Computed values

When an In atom (with a share of the trapped electrons; neighbours O at 2.07, 2.17, 2.21 and 2.23 Å; nearest metal Zn at 3.04 Å; 1.83 Å from the defect) at an O vacancy holding one H (charge -1; as H on metal; the missing O was bonded to 1 Ga and 2 Zn; nearest metals In at 1.6 Å, In at 1.8 Å, Zn at 1.9 Å, Zn at 3.5 Å and In at 3.6 Å) in amorphous In-Ga-Zn oxide (In:Ga:Zn = 5:1:3) is calculated with r²SCAN ΔSCF (remark: not checked against measurements; a learned potential made the glass; it may ionize in a larger cell; metals trap two of the electrons, and in HSE06 such forms are almost never as stable as charge +1; without the cell's charged background, about 0.2 eV higher per unit of positive charge), the In 3d XPS binding energy shift vs. the mean over In atoms in the defect-free film is -0.55 eV.
We ran r²SCAN ΔSCF on r²SCAN+rVV10 geometries on a surface O atom (bonded to H and Hf, and to Al of the adsorbate; donating an H bond to O; 0.1 Å below the adsorbate-free surface's top heavy atom) beside the adsorbed product of the step O-H* + AlEt3 → O-AlEt2* + C2H6 on amorphous HfO2 surface with OH at an areal density of 6.7 nm⁻² (coverage 0.84 per nm²) (remark: its lab check passed, but had no case like this; one small patch, and a learned potential made the glass; the product may have lower forms) and found that its O 1s binding energy (referenced to the vacuum level of the adsorbate-free surface, calibrated to one measured line) is 536.11 eV, its O 1s binding energy shift relative to the substrate peak is 1.76 eV, its O 1s initial-state shift vs. the substrate line is 0.50 eV and its final-state contribution to the O 1s core-level shift relative to the substrate peak is 1.26 eV.
We ran transition-state theory on HSE06-D3(BJ)//r²SCAN+rVV10 on the reaction O-H* + MoCl5 → O-MoCl4* + HCl at a full inhibitor layer of butylsilane (bound by SiH3(nBu) + H* → SiC4H11* + H2; 2.7 per nm²) on a-Al2O3 slab with 7.2 surface OH per nm² (1.11 nm² cell, gas at 10 Pa) (remark: not checked against measurements; an unconfirmed saddle; one patch of a glass that a learned potential made; the slab has a lower form; with estimated vibrations) and found that its common logarithm of the forward reaction rate coefficient (per second, from the adsorbed state) at 400 °C is 2.7.
When magnesium substituting for calcium in fluorite CaF2 (with the pure elements as reservoirs) is calculated with DFT-HSE06 (remark: not checked against measurements), the formation energy ΔE_f with the Fermi level at the center of the bandgap is 2.03 eV, the equilibrium charge state for a mid-gap Fermi level is 0.00 e, the formation energy E_f of the defect with charge 0 for a Fermi level at the top of the valence band is 2.03 eV and the formation energy E_f of the defect with charge -2 for a Fermi level at the top of the valence band is 20.51 eV.
When Rh(C2H5)(CO)2 adsorbed on Rh(111) is calculated with r²SCAN+rVV10//rev-vdW-DF2 (remark: the same calculation in rev-vdW-DF2 missed its lab check; the slab's lower magnetic state isn't used), the formation energy w.r.t. Rh(s) + CH4(g) + H2O(g) + H2(g) is 3.54 eV.
We ran rev-vdW-DF2 on P-substituted TaSi2(10-12) (Si-terminated, one Si → P, site depth 4.2 Å) and found that its vertical position of P above the clean surface's outermost atoms is -4.18 angstrom, its off-center displacement of P is 0.03 angstrom, its nearest-neighbor P–Ta distance is 2.53 angstrom, its nearest-neighbor P–Si distance is 2.60 angstrom, its Bader effective charge of P is -0.94 e and its maximum displacement of the host atoms is 0.08 angstrom.
When a phosphorus interstitial defect in cristobalite-like GeSe2 (No. 122) (in the growth that favours it most, with chemical potentials relative to the elements of 0 eV for P) is calculated with r²SCAN+rVV10 with HSE06 band edges (remark: a lower state may be missing; not checked against measurements), the formation energy E_f of the defect with charge +1 for a Fermi level at the top of the valence band is 1.15 eV, the formation energy E_f of the defect with charge 0 for a Fermi level at the top of the valence band is 1.94 eV, the formation energy E_f of the defect with charge -1 for a Fermi level at the top of the valence band is 2.97 eV and the formation energy ΔE_f with the Fermi level at the center of the bandgap is 1.78 eV.
When missing oxygen atom in amorphous In-Ga oxide with an In-to-Ga atomic ratio of 1:5 (180-atom sample no. 2, Fermi level at the conduction band minimum, against ½O2) is calculated with DFT-r2SCAN (remark: a learned potential made the glass; not checked against measurements), the E_f at the most stable site (q = +2) is 2.66 eV and the E_f at the most stable site (q = 0) is 3.07 eV.